r2SCAN ΔSCF gives an In atom (with a share of the trapped electrons; neighbours O at 2.08, 2.12 and 2.15 Å; nearest metal In at 2.96 Å; 5.43 Å from the defect) at interstitial H (charge -1; as a hydroxyl; nearest metals Ga at 2.5 Å, In at 2.6 Å, Zn at 2.8 Å, In at 3.0 Å and In at 3.1 Å) in amorphous InGaZnO4 of low density (5.24 g/cm³) (remark: not checked against measurements; a learned potential made the glass; metals trap two of the electrons, and in HSE06 such forms are almost never as stable as charge +1; without the cell's charged background, about 0.2 eV higher per unit of positive charge) a core-level In 3d binding-energy shift (relative to its element's mean in the defect-free film) of -0.50 eV.